Calculated properties

## Pt3CoY2Si4 (P-4m2)
r2SCAN+rVV10 results
mean atomic volume: 16.5 Å³ per atom